LAK on r2SCAN geometries predicts that an In atom (with a share of the trapped electrons; neighbours O at 2.16, 2.34 and 2.46 Å; nearest metal Zn at 2.99 Å; 2.49 Å from the defect) at interstitial H (charge -1; as a hydroxyl; nearest metals Ga at 2.4 Å, In at 2.5 Å, In at 2.6 Å, In at 2.8 Å and Ga at 3.0 Å) in amorphous InGaZnO4 with a low mass density of 4.75 g cm⁻³ (remark: such values missed their lab check, which had only other elements; a learned potential made the glass; it may ionize in a larger cell; metals trap two of the electrons, and in HSE06 such forms are almost never as stable as charge +1) has a C_Q (e²qQ/h) of ¹¹⁵In of -325 MHz and a η_Q of 0.34.